Q: What does r²SCAN give for CaNb2O4 (Pbcm, orthorhombic)?
A: The density is 5.47 g/cm³, the energy above competing phases is 17 meV/atom and the cohesive energy is 6.67 eV/atom.

Task: estimate the r²SCAN result for ZnCr2Te4 (Fd-3m, cubic).
Answer: density 6.09 g/cm³, energy above competing phases -4 meV/atom and cohesive energy 3.00 eV/atom

Task: estimate the r²SCAN result for Al3TcO6 (P2/c, monoclinic).
Answer: density 5.02 g/cm³ and cohesive energy 6.17 eV/atom

Q: What does r²SCAN give for LaF (P-3m1)?
A: The density is 5.31 g/cm³, the energy above competing phases is 240 meV/atom and the cohesive energy is 5.17 eV/atom.

Task: estimate the r2SCAN+U result for MgFeInO4 (P21/m, monoclinic).
Answer: density 5.19 g/cm³

Q: What does r2SCAN+U give for CoMnO2(BO3) (P21/c, monoclinic)?
A: The density is 5.03 g/cm³ and the energy above competing phases is 52 meV/atom.

Task: estimate the r2SCAN+rVV10 result for TiO(NO3)2 (P-421c, tetragonal).
Answer: density 2.66 g/cm³, energy above competing phases 5 meV/atom and cohesive energy 4.63 eV/atom

Q: What does r²SCAN give for GdScB4 (P6/mmm, hexagonal)?
A: The density is 6.06 g/cm³, the cohesive energy is 6.17 eV/atom and the states at Fermi level is 0.307 per eV per atom.

Q: What does r2SCAN+U give for BaMnFe4O8 (P31c)?
A: The density is 5.11 g/cm³ and the energy above competing phases is 53 meV/atom.

Task: estimate the r2SCAN+rVV10 result for ScHg2Sn (I4/mmm, tetragonal).
Answer: density 9.98 g/cm³, energy above competing phases 99 meV/atom, cohesive energy 2.56 eV/atom and states at Fermi level 0.39 per eV per atom

Q: What does r2SCAN+rVV10 give for ZrW2O7 (P21/c, monoclinic)?
A: The density is 8.13 g/cm³, the energy above competing phases is 56 meV/atom, the cohesive energy is 6.95 eV/atom and the states at Fermi level is 0.14 per eV per atom.

Task: estimate the r²SCAN result for TiB2C2 (Pnnm, orthorhombic).
Answer: density 4.06 g/cm³, cohesive energy 6.30 eV/atom and states at Fermi level 0.15 per eV per atom

Q: What does r2SCAN+rVV10 give for YPSe3 (P212121, orthorhombic)?
A: The density is 4.81 g/cm³, the energy above competing phases is 55 meV/atom and the cohesive energy is 4.30 eV/atom.

Task: estimate the r²SCAN result for Mn3AlAs3 (C2221, orthorhombic).
Answer: density 4.69 g/cm³, energy above competing phases 23 meV/atom and cohesive energy 3.59 eV/atom

Q: What does r2SCAN+rVV10 give for La5Sb4P (I4/mmm, tetragonal)?
A: The density is 5.41 g/cm³, the energy above competing phases is 333 meV/atom, the cohesive energy is 4.83 eV/atom and the states at Fermi level is 0.02 per eV per atom.

Q: What does r²SCAN give for ScOsO4 (I41md, tetragonal)?
A: The density is 7.25 g/cm³, the energy above competing phases is -8 meV/atom and the cohesive energy is 6.17 eV/atom.

Task: estimate the r²SCAN result for LiCuBe4 (F-43m, cubic).
Answer: density 3.23 g/cm³, energy above competing phases 9 meV/atom, cohesive energy 3.51 eV/atom and states at Fermi level 0.16 per eV per atom

Q: What does r²SCAN give for Nd2Fe3CoSi4 (P4/nmm, tetragonal)?
A: The density is 6.44 g/cm³, the energy above competing phases is 7 meV/atom and the states at Fermi level is 0.44 per eV per atom.

Q: What does r²SCAN give for CoNi2Ge2 (Cmcm, orthorhombic)?
A: The density is 8.74 g/cm³, the energy above competing phases is 60 meV/atom, the cohesive energy is 4.51 eV/atom and the states at Fermi level is 0.28 per eV per atom.

Q: What does r2SCAN+U give for CuTiO2 (Pmma, orthorhombic)?
A: The density is 5.04 g/cm³, the energy above competing phases is 111 meV/atom and the states at Fermi level is 0.11 per eV per atom.

Task: estimate the r²SCAN result for SrMn2Co2Al2Si2 (P4mm, tetragonal).
Answer: density 5.12 g/cm³, energy above competing phases 112 meV/atom, cohesive energy 4.18 eV/atom and states at Fermi level 0.37 per eV per atom

Task: estimate the r²SCAN result for Mo5Mn6Si8 (Pnma, orthorhombic).
Answer: density 6.94 g/cm³, energy above competing phases 6 meV/atom, cohesive energy 4.87 eV/atom and states at Fermi level 0.57 per eV per atom

Task: estimate the r2SCAN+U result for ZnFeO2 (P-4m2).
Answer: density 5.25 g/cm³ and energy above competing phases 49 meV/atom

Task: estimate the r2SCAN+rVV10 result for RuNb2O7 (C2/m, monoclinic).
Answer: density 4.97 g/cm³, energy above competing phases 101 meV/atom, cohesive energy 6.34 eV/atom and states at Fermi level 0.14 per eV per atom